{"formula": "near-interface V_Si-4H complex at SiO2 on Si0.75Ge0.25(001) coherently strained to Si", "case": "located in Si0.75Ge0.25, interface 1 at a distance of 3.5 Å", "xc": "r2SCAN", "remark": "one site in one model; a nearby site is lower; a lower state of another sort isn't counted; not checked against measurements", "E_b(4 H), free-atom reference, positive if bound, E_F at E_C(Si0.75Ge0.25) [eV]": 11.71}
{"formula": "Si vacancy with added 4 H near the interface of SiO2 on the polar faces of 4H-SiC", "case": "interface 1 (SiO2 on the silicon face, (0001), of 4H-SiC), 0.7 Å into the 4H-SiC", "xc": "r2SCAN", "remark": "one site in one model; the defect moves or rebonds away from this site; includes a wider rearrangement of the stack; its depth differs with its charge; not checked against measurements", "total binding energy with respect to 4 isolated H atoms (positive = stable), with the charge state held at +1 [eV]": 10.21}